Relaxed structures from a DFT study of N on B's site at the perfect screw dislocation in BN (F-43m)

They can include metastable forms and reference structures, such as a clean host or a free molecule. Learned potentials proposed many of the starting structures, and made any amorphous part.

The defect in the perfect supercell (B287N289), relaxed in r2SCAN:
576
Lattice="13.2641 -12.5055 0 13.2641 12.5055 0 0 0 10.2107" pbc="T T T"
N 13.265 -10.942 0.001
B 14.737 -10.421 0.001
N 10.312 -8.861 0.001
N 14.73 -8.862 0.002
B 11.786 -8.338 0.001
B 16.201 -8.341 0.001
N 7.367 -6.777 0.001
N 11.782 -6.776 0.001
N 16.19 -6.782 0.004
B 8.839 -6.255 0.001
B 13.255 -6.255 0.002
N 8.84 -4.691 0.001
N 13.252 -4.692 0.002
N 17.629 -4.698 0.021
B 5.897 -4.169 0.001
B 10.312 -4.169 0.001
B 14.725 -4.173 0.002
N 5.898 -2.606 0.001
N 10.314 -2.605 0.001
N 14.731 -2.607 0.001
N 23.612 -2.591 0.007
B 2.955 -2.083 0.001
B 7.37 -2.083 0.001
B 11.787 -2.084 0.001
B 16.208 -2.09 0
B 20.621 -2.116 0.012
N 2.952 -0.521 0.001
N 7.37 -0.52 0.001
N 11.788 -0.52 0.001
N 16.209 -0.524 0.001
N 25.066 -0.515 0.002
B 0.008 0.004 0.002
B 4.425 0.002 0.001
B 8.842 0.002 0.001
B 13.262 -0.001 0.001
B 17.683 -0.006 -0.001
B 22.113 -0.003 0.001
N 4.421 1.562 0.001
N 8.842 1.567 0.001
N 13.263 1.564 0.001
N 17.684 1.559 0.001
N 22.106 1.557 0.001
B 5.894 2.087 0.001
B 10.315 2.086 0.001
B 14.737 2.083 0.001
B 19.158 2.077 0
B 23.58 2.083 0.001
N 5.89 3.647 0.001
N 14.738 3.647 0.001
N 19.158 3.642 0.001
N 10.315 3.653 0
B 11.791 4.17 0.001
B 16.212 4.166 0.001
B 20.631 4.164 0.001
N 11.794 5.735 0.001
N 16.213 5.73 0.001
B 13.271 6.254 0.002
B 17.687 6.251 0.001
N 13.279 7.818 0.003
N 17.689 7.815 0.001
B 14.75 8.338 0.002
B 10.382 8.353 0.013
N 14.747 9.902 0.002
B 11.814 10.431 0.005
B 12.527 -10.421 1.278
N 12.522 -8.86 1.278
N 16.944 -8.859 1.277
B 9.576 -8.34 1.277
B 13.995 -8.339 1.278
N 9.575 -6.777 1.277
N 13.99 -6.777 1.279
N 18.415 -6.775 1.276
B 11.048 -6.254 1.278
B 15.462 -6.256 1.279
B 19.891 -6.249 1.27
N 6.632 -4.691 1.277
N 11.047 -4.691 1.278
N 15.453 -4.693 1.284
N 19.891 -4.693 1.265
B 8.105 -4.169 1.277
B 12.52 -4.17 1.278
B 16.926 -4.177 1.278
B 21.343 -4.155 1.265
N 3.69 -2.605 1.278
N 8.106 -2.605 1.277
N 12.523 -2.605 1.278
N 16.942 -2.609 1.277
N 21.371 -2.609 1.274
B 5.162 -2.083 1.277
B 9.578 -2.083 1.277
B 13.997 -2.086 1.277
B 18.419 -2.097 1.271
B 22.855 -2.08 1.278
N 0.743 -0.519 1.278
N 5.161 -0.52 1.277
N 9.579 -0.519 1.277
N 13.999 -0.521 1.277
N 18.422 -0.528 1.275
N 22.847 -0.523 1.277
B 2.216 0.002 1.278
B 6.634 0.002 1.277
B 11.052 0.002 1.277
B 15.473 -0.003 1.277
B 19.895 -0.013 1.275
B 24.323 0.002 1.278
N 2.211 1.563 1.278
N 6.633 1.565 1.277
N 11.052 1.567 1.277
N 15.473 1.562 1.277
N 19.897 1.553 1.274
N 24.317 1.562 1.278
B 3.685 2.086 1.277
B 8.105 2.089 1.276
B 12.526 2.085 1.277
B 16.947 2.08 1.277
B 21.368 2.079 1.277
N 12.526 3.65 1.277
N 16.948 3.644 1.277
N 21.367 3.642 1.277
N 8.104 3.654 1.275
B 5.154 4.171 1.276
B 9.574 4.176 1.272
B 14.001 4.168 1.277
B 18.422 4.164 1.277
N 14.003 5.732 1.278
N 18.423 5.728 1.277
N 9.574 5.755 1.264
B 11.058 6.258 1.275
B 15.478 6.252 1.278
B 19.895 6.25 1.277
N 11.078 7.822 1.284
N 15.482 7.816 1.278
B 12.548 8.341 1.283
B 16.954 8.337 1.278
N 12.542 9.904 1.281
B 14.012 10.424 1.279
B 19.154 -4.174 2.546
B 8.835 6.258 2.549
N 8.843 7.82 2.535
N 13.264 -10.943 2.554
B 14.738 -10.421 2.554
N 10.312 -8.861 2.554
N 14.734 -8.859 2.554
B 11.786 -8.338 2.554
B 16.209 -8.337 2.553
N 7.367 -6.777 2.553
N 11.783 -6.776 2.554
N 16.205 -6.776 2.554
B 8.839 -6.255 2.554
B 13.256 -6.254 2.554
B 17.681 -6.254 2.551
N 8.84 -4.691 2.553
N 13.253 -4.691 2.556
N 17.679 -4.692 2.554
B 5.897 -4.169 2.554
B 10.312 -4.169 2.554
B 14.727 -4.172 2.555
N 5.898 -2.606 2.554
N 10.314 -2.605 2.554
N 14.732 -2.606 2.554
N 19.158 -2.61 2.551
N 23.585 -2.604 2.554
B 2.955 -2.083 2.554
B 7.37 -2.083 2.553
B 11.787 -2.084 2.554
B 16.208 -2.088 2.553
B 20.627 -2.087 2.555
N 2.952 -0.52 2.554
N 7.37 -0.52 2.553
N 11.788 -0.519 2.554
N 16.21 -0.523 2.553
N 20.633 -0.527 2.552
N 25.058 -0.521 2.554
B 0.005 0.002 2.554
B 4.425 0.002 2.554
B 8.843 0.003 2.553
B 13.262 0 2.554
B 17.684 -0.006 2.552
B 22.107 -0.002 2.554
N 4.422 1.564 2.554
N 8.842 1.567 2.553
N 13.262 1.564 2.554
N 17.685 1.559 2.553
N 22.105 1.559 2.553
B 5.895 2.087 2.553
B 10.314 2.089 2.552
B 14.737 2.083 2.553
B 19.158 2.077 2.553
B 23.579 2.083 2.554
N 5.894 3.649 2.553
N 14.737 3.647 2.554
N 19.158 3.642 2.553
N 10.313 3.657 2.551
B 7.366 4.173 2.553
B 11.789 4.171 2.553
B 16.212 4.166 2.554
B 20.631 4.164 2.553
N 7.367 5.734 2.553
N 11.789 5.735 2.553
N 16.213 5.73 2.554
B 13.267 6.253 2.554
B 17.687 6.25 2.554
N 13.274 7.817 2.556
N 17.689 7.814 2.554
B 10.322 8.341 2.552
B 14.747 8.338 2.555
N 14.746 9.901 2.555
B 11.798 10.424 2.554
B 12.527 -10.421 3.83
N 12.523 -8.86 3.83
N 16.946 -8.858 3.83
B 9.576 -8.339 3.83
B 13.998 -8.337 3.83
N 9.575 -6.776 3.83
N 13.994 -6.775 3.83
N 18.419 -6.774 3.83
B 11.047 -6.254 3.83
B 15.47 -6.254 3.83
B 19.893 -6.253 3.83
N 6.632 -4.691 3.83
N 11.046 -4.691 3.83
N 15.467 -4.691 3.83
N 19.895 -4.69 3.83
B 8.105 -4.169 3.83
B 12.519 -4.17 3.83
B 16.945 -4.173 3.83
B 21.362 -4.166 3.83
N 3.69 -2.605 3.83
N 8.106 -2.605 3.83
N 12.522 -2.605 3.83
N 16.945 -2.608 3.83
N 21.37 -2.607 3.83
B 5.162 -2.083 3.83
B 9.578 -2.083 3.83
B 13.997 -2.085 3.83
B 18.418 -2.09 3.83
B 22.845 -2.084 3.83
N 0.741 -0.521 3.83
N 5.161 -0.52 3.83
N 9.579 -0.519 3.83
N 13.999 -0.521 3.83
N 18.422 -0.526 3.83
N 22.845 -0.523 3.83
B 2.215 0.002 3.83
B 6.634 0.002 3.83
B 11.052 0.003 3.83
B 15.473 -0.002 3.83
B 19.893 -0.005 3.83
B 24.32 0 3.83
N 2.211 1.563 3.83
N 6.633 1.565 3.83
N 11.051 1.569 3.83
N 15.474 1.562 3.83
N 19.895 1.557 3.83
N 24.316 1.561 3.83
B 3.685 2.086 3.83
B 8.105 2.088 3.83
B 12.525 2.086 3.83
B 16.948 2.08 3.83
B 21.368 2.08 3.83
N 16.948 3.644 3.83
N 21.367 3.643 3.83
N 8.105 3.651 3.83
N 12.525 3.65 3.83
B 5.157 4.17 3.83
B 9.575 4.175 3.83
B 14.001 4.168 3.83
B 18.422 4.164 3.83
N 9.577 5.74 3.83
N 14.002 5.732 3.83
N 18.423 5.728 3.83
B 19.895 6.25 3.83
B 11.051 6.256 3.83
B 15.478 6.252 3.83
N 11.054 7.819 3.83
N 15.482 7.815 3.83
B 12.533 8.339 3.83
B 16.954 8.336 3.83
N 12.533 9.901 3.83
B 14.008 10.423 3.83
N 13.264 -10.943 5.106
B 14.738 -10.421 5.106
N 10.312 -8.861 5.106
N 14.734 -8.859 5.106
B 11.786 -8.338 5.106
B 16.209 -8.337 5.106
N 7.367 -6.777 5.106
N 11.783 -6.776 5.105
N 16.205 -6.776 5.106
B 8.839 -6.255 5.106
B 13.256 -6.254 5.105
B 17.681 -6.254 5.108
N 8.84 -4.691 5.106
N 13.253 -4.691 5.104
N 17.679 -4.692 5.106
B 5.897 -4.169 5.106
B 10.312 -4.169 5.106
B 14.727 -4.172 5.104
B 19.154 -4.174 5.114
N 5.898 -2.606 5.106
N 10.314 -2.605 5.106
N 14.732 -2.606 5.105
N 19.158 -2.61 5.108
N 23.585 -2.604 5.106
B 2.955 -2.083 5.105
B 7.37 -2.083 5.106
B 11.787 -2.084 5.106
B 16.208 -2.088 5.107
B 20.627 -2.087 5.104
N 2.952 -0.52 5.106
N 7.37 -0.52 5.106
N 11.788 -0.519 5.106
N 16.21 -0.523 5.106
N 20.633 -0.527 5.107
N 25.058 -0.521 5.106
B 0.005 0.002 5.106
B 4.425 0.002 5.106
B 8.843 0.003 5.106
B 13.262 0 5.106
B 17.684 -0.006 5.107
B 22.107 -0.002 5.106
N 4.422 1.564 5.106
N 8.842 1.567 5.107
N 13.262 1.564 5.106
N 17.685 1.559 5.107
N 22.105 1.559 5.106
B 5.895 2.087 5.106
B 10.314 2.089 5.107
B 14.737 2.083 5.106
B 19.158 2.077 5.107
B 23.579 2.083 5.106
N 5.894 3.649 5.106
N 14.737 3.647 5.106
N 19.158 3.642 5.107
N 10.313 3.657 5.109
B 7.366 4.173 5.107
B 11.789 4.171 5.107
B 16.212 4.166 5.106
B 20.631 4.164 5.106
N 7.367 5.734 5.107
N 11.789 5.735 5.107
N 16.213 5.73 5.106
B 8.835 6.258 5.111
B 13.267 6.253 5.106
B 17.687 6.25 5.106
N 8.843 7.82 5.124
N 13.274 7.817 5.103
N 17.689 7.814 5.106
B 10.322 8.341 5.107
B 14.747 8.338 5.104
N 14.746 9.901 5.105
B 11.798 10.424 5.105
B 12.527 -10.421 6.382
N 12.522 -8.86 6.382
N 16.944 -8.859 6.382
B 9.576 -8.34 6.382
B 13.995 -8.339 6.382
N 9.575 -6.777 6.382
N 13.99 -6.777 6.381
N 18.415 -6.775 6.384
B 11.048 -6.254 6.382
B 15.462 -6.256 6.381
B 19.891 -6.249 6.39
N 6.632 -4.691 6.383
N 11.047 -4.691 6.382
N 15.453 -4.693 6.375
N 19.891 -4.693 6.394
B 8.105 -4.169 6.383
B 12.52 -4.17 6.381
B 16.926 -4.177 6.382
B 21.343 -4.155 6.394
N 3.69 -2.605 6.382
N 8.106 -2.605 6.383
N 12.523 -2.605 6.382
N 16.942 -2.609 6.382
N 21.371 -2.609 6.386
B 5.162 -2.083 6.382
B 9.578 -2.083 6.383
B 13.997 -2.086 6.382
B 18.419 -2.097 6.389
B 22.855 -2.08 6.381
N 0.743 -0.519 6.381
N 5.161 -0.52 6.382
N 9.579 -0.519 6.383
N 13.999 -0.521 6.382
N 18.422 -0.528 6.385
N 22.847 -0.523 6.382
B 2.216 0.002 6.382
B 6.634 0.002 6.382
B 11.052 0.002 6.382
B 15.473 -0.003 6.383
B 19.895 -0.013 6.385
B 24.323 0.002 6.382
N 2.211 1.563 6.382
N 6.633 1.565 6.382
N 11.052 1.567 6.383
N 15.473 1.562 6.383
N 19.897 1.553 6.386
N 24.317 1.562 6.382
B 3.685 2.086 6.383
B 8.105 2.089 6.383
B 12.526 2.085 6.383
B 16.947 2.08 6.383
B 21.368 2.079 6.383
N 12.526 3.65 6.383
N 16.948 3.644 6.383
N 21.367 3.642 6.383
N 8.104 3.654 6.385
B 5.154 4.171 6.384
B 9.574 4.176 6.388
B 14.001 4.168 6.382
B 18.422 4.164 6.383
N 14.003 5.732 6.382
N 18.423 5.728 6.383
N 9.574 5.755 6.395
B 11.058 6.258 6.384
B 15.478 6.252 6.382
B 19.895 6.25 6.383
N 11.078 7.822 6.375
N 15.482 7.816 6.381
B 12.548 8.341 6.377
B 16.954 8.337 6.382
N 12.542 9.904 6.379
B 14.012 10.424 6.38
N 17.629 -4.698 7.639
B 20.621 -2.116 7.647
B 10.382 8.353 7.647
N 13.265 -10.942 7.658
B 14.737 -10.421 7.659
N 10.312 -8.861 7.659
N 14.73 -8.862 7.658
B 11.786 -8.338 7.658
B 16.201 -8.341 7.659
N 7.367 -6.777 7.659
N 11.782 -6.776 7.658
N 16.19 -6.782 7.656
B 8.839 -6.255 7.659
B 13.255 -6.255 7.658
B 17.66 -6.26 7.661
N 8.84 -4.691 7.659
N 13.252 -4.692 7.658
B 5.897 -4.169 7.659
B 10.312 -4.169 7.659
B 14.725 -4.173 7.657
B 19.125 -4.208 7.702
N 5.898 -2.606 7.659
N 10.314 -2.605 7.659
N 14.731 -2.607 7.659
N 19.157 -2.619 7.667
N 23.612 -2.591 7.652
B 2.955 -2.083 7.658
B 7.37 -2.083 7.659
B 11.787 -2.084 7.659
B 16.208 -2.09 7.66
N 2.952 -0.521 7.658
N 7.37 -0.52 7.659
N 11.788 -0.52 7.659
N 16.209 -0.524 7.659
N 20.642 -0.545 7.669
N 25.066 -0.515 7.658
B 0.008 0.004 7.658
B 4.425 0.002 7.659
B 8.842 0.002 7.659
B 13.262 -0.001 7.659
B 17.683 -0.006 7.66
B 22.113 -0.003 7.659
N 4.421 1.562 7.659
N 8.842 1.567 7.659
N 13.263 1.564 7.659
N 17.684 1.559 7.659
N 22.106 1.557 7.659
B 5.894 2.087 7.659
B 10.315 2.086 7.659
B 14.737 2.083 7.659
B 19.158 2.077 7.66
B 23.58 2.083 7.659
N 5.89 3.647 7.659
N 14.738 3.647 7.659
N 19.158 3.642 7.659
N 10.315 3.653 7.66
B 7.36 4.178 7.662
B 11.791 4.17 7.659
B 16.212 4.166 7.659
B 20.631 4.164 7.659
N 7.36 5.743 7.664
N 11.794 5.735 7.659
N 16.213 5.73 7.659
B 8.823 6.249 7.684
B 13.271 6.254 7.658
B 17.687 6.251 7.659
N 13.279 7.818 7.657
N 17.689 7.815 7.659
N 8.911 7.862 7.694
B 14.75 8.338 7.657
N 14.747 9.902 7.658
B 11.814 10.431 7.654
B 12.529 -10.419 8.935
N 12.522 -8.859 8.935
N 16.934 -8.872 8.935
B 9.576 -8.34 8.935
B 13.994 -8.339 8.935
N 9.575 -6.777 8.935
N 13.988 -6.778 8.935
N 18.378 -6.813 8.935
B 11.047 -6.255 8.935
B 15.459 -6.258 8.935
B 19.837 -6.219 8.935
N 19.672 -4.768 8.935
N 6.632 -4.691 8.935
N 11.047 -4.691 8.935
N 15.451 -4.694 8.935
B 8.105 -4.169 8.935
B 12.52 -4.17 8.935
B 16.925 -4.181 8.935
N 21.799 -4.018 8.935
N 3.69 -2.605 8.935
N 8.106 -2.605 8.935
N 12.522 -2.606 8.935
N 16.942 -2.611 8.935
N 21.458 -2.62 8.935
B 5.162 -2.083 8.935
B 9.578 -2.084 8.935
B 13.997 -2.087 8.935
B 18.421 -2.097 8.935
B 22.902 -2.051 8.935
N 0.744 -0.52 8.935
N 5.161 -0.52 8.935
N 9.579 -0.519 8.935
N 13.998 -0.522 8.935
N 18.421 -0.527 8.935
N 22.864 -0.509 8.935
B 2.215 0.001 8.935
B 6.633 0.002 8.935
B 11.052 0.001 8.935
B 15.473 -0.003 8.935
B 19.894 -0.014 8.935
B 24.333 0.011 8.935
N 2.209 1.56 8.935
N 6.632 1.565 8.935
N 11.052 1.566 8.935
N 15.473 1.562 8.935
N 19.897 1.553 8.935
N 24.321 1.566 8.935
B 3.68 2.081 8.935
B 8.103 2.088 8.935
B 12.526 2.085 8.935
B 16.947 2.08 8.935
B 21.368 2.078 8.935
N 12.527 3.65 8.935
N 16.948 3.645 8.935
N 21.367 3.642 8.935
N 8.103 3.653 8.935
B 5.137 4.162 8.935
B 9.576 4.168 8.935
B 14.002 4.168 8.935
B 18.422 4.164 8.935
N 9.578 5.739 8.935
N 14.004 5.732 8.935
N 18.422 5.729 8.935
B 11.066 6.257 8.935
B 15.479 6.252 8.935
B 19.895 6.25 8.935
N 11.088 7.821 8.935
N 15.482 7.816 8.935
B 12.553 8.34 8.935
B 16.954 8.337 8.935
N 12.544 9.905 8.935
B 14.014 10.425 8.935
B 17.66 -6.26 10.209
B 19.125 -4.208 10.168
N 19.157 -2.619 10.204
N 20.642 -0.545 10.201
B 7.36 4.178 10.208
N 7.36 5.743 10.207
B 8.823 6.249 10.186
N 8.911 7.862 10.177
